Calculated properties

Task: estimate the r²SCAN result for a neutral Pd-on-Fe antisite defect (Pd_{Fe}) (site 4 of 4) in Fe15Pd in Pm-3m (calculated in a cell of 32 atoms).
Answer: largest shift of a host atom 0.062 Å

Task: estimate the r²SCAN result for a neutral interstitial H atom (H_{i}) in Ga7PdY2 in P4mm (calculated in a cell of 30 atoms).
Answer: largest shift of a host atom 0.162 Å

Q: What does r²SCAN give for a neutral interstitial F atom (F_{i}) in BiClO3Se in P212121 (calculated in a cell of 24 atoms)?
A: The largest shift of a host atom is 0.522 Å.

Q: What does r²SCAN give for a neutral interstitial H atom (H_{i}) in GeMg3P4Rb2 in C222 (calculated in a cell of 30 atoms)?
A: The largest shift of a host atom is 0.190 Å.

Task: estimate the r²SCAN result for a neutral Ti vacancy (14-fold site) in Ti6CoGa2 in P-62m (27-atom cell).
Answer: largest shift of a host atom 0.189 Å

Q: What does r²SCAN give for a neutral As monovacancy (V_{As}) (next to 1 B) in As3B4Ga2Sb3 in P3m1 (calculated in a cell of 36 atoms)?
A: The largest shift of a host atom is 0.417 Å.

Q: What does r²SCAN give for a neutral As monovacancy (V_{As}) (site 2 of 4) in Al5As8BGa2 in Fmm2 (calculated in a cell of 32 atoms)?
A: The largest shift of a host atom is 0.647 Å.

Q: What does r²SCAN give for a neutral interstitial C atom (C_{i}) in MoTa2 in P-3m1 (calculated in a cell of 36 atoms)?
A: The largest shift of a host atom is 0.375 Å.